According to r2SCAN with HSE06 band edges, La on Sr's site in SrBiO2Br (Cmcm) (remark: further charges may be stable) has an emission linewidth at 300 K for hole capture by the 0 charge state of 0.66 eV.
According to r2SCAN with HSE06 band edges, a vacant Cl site in ErMoO<sub>4</sub>Cl (C2/m) (remark: further charges may be stable) has an emission linewidth at 300 K for hole capture by the 0 charge state of 0.74 eV.
According to r2SCAN with HSE06 band edges, Te on Sb's site in AgNiSbS3 (P212121) has an emission linewidth at 300 K for hole capture by the 0 charge state of 0.20 eV.
At the r2SCAN with HSE06 band edges level, interstitial Bi in tetragonal scheelite BiVO4 (I41/a) shows an emission linewidth at 300 K for hole capture by the +2 charge state of 0.61 eV.
According to r2SCAN with HSE06 band edges, C on N's site in InGa2N3 (Cmc21) (site 4a at 0 0.19 0.59) has a PL FWHM (300 K, electron capture, initial charge 0) of 0.40 eV.
At the r2SCAN with HSE06 band edges level, Al on Cu's site in delafossite CuAlO2 (R-3m) shows an emission linewidth at 300 K for hole capture by the 0 charge state of 0.38 eV.
According to r2SCAN with HSE06 band edges, Co on Zr's site in wurtsalt ZnZrN2 (P3m1) has a PL FWHM (300 K, electron capture, initial charge -1) of 0.46 eV.
According to r2SCAN with HSE06 band edges, interstitial S in MgZn3S4 (I-42m) has a PL FWHM (300 K, electron capture, initial charge +1) of 0.38 eV.